First-principles data

HSE06 on r²SCAN geometries run on amorphous InGaZnO4 (cooled at 270 K/ps), O atom (bonded to 1 In, 1 Ga and 1 Zn; 3.31 Å from the defect) at interstitial H (charge -1; as a hydroxyl; nearest metals Ga at 2.4 Å, In at 2.5 Å, Zn at 2.6 Å, In at 2.7 Å and Zn at 2.7 Å) (remark: such values missed their lab check; a learned potential made the glass; it may ionize in a larger cell; metals trap two of the electrons, and in HSE06 such forms are almost never as stable as charge +1; includes a lasting rearrangement of the glass) finished: nuclear quadrupole coupling constant C_Q of ¹⁷O = 5.45 MHz